Compound & Symmetry & Case & Method & Remark & Result & experiment \\
\hline
zincochromite (ZnCr$_2$O$_4$) & - & - & DFT-LDA & the highest polar mode's & TO phonon at Γ 630 cm⁻¹ & - \\
BaMnO3 & P63mc & on the r2SCAN+U structure & PBEsol with ACBN0's U's & - & calculated band gap 2.69 eV & - \\
monoclinic Li$_2$MoO$_3$(TeO$_3$) & P2$_1$/c & - & r2SCAN meta-GGA & - & energy of formation -1.93 eV per atom & - \\
chalcopyrite CdSnAs$_2$ & - & - & HSE06+D3 & - & calculated least direct gap 0.42 eV & band gap 0.26 eV (chalcopyrite, 0 K) \\
tetragonal Rh$_2$TiSn & I4/mmm & - & PBE+D3 & - & lattice constant a 4.093 Å; lattice constant c 7.314 Å & - \\
tetragonal Nd$_4$InSbS$_9$ & P4$_3$2$_1$2 & - & HSE06 hybrid DFT & 4f levels left out & calculated least direct gap 3.13 eV & - \\
tetragonal AgGaS$_2$ & - & - & DFT (PBEsol) & of the electrons alone, at long wavelengths & refractive index 2.76; birefringence 0.0330 & refractive index 2.32 (chalcopyrite), size of the birefringence 0.053 (single crystal, negative (ne < no)) \\
L21-Ni$_2$TiAl & - & - & r2SCAN+D3 & - & energy of formation -0.65 eV per atom & - \\